formula & symmetry & theory & C44 [GPa] & polycrystalline Poisson's ratio ν (Hill average) & longitudinal wave velocity of the polycrystalline aggregate [km/s] & S-wave velocity of the polycrystalline material [km/s] & Debye temperature from elastic wave velocities [K] \\
\hline
trigonal InSiO3 & P-31m & SevenNet-l3i5 (machine-learned potential) & 33.15 & 0.304 & 6.010 & 3.190 & 439.3 \\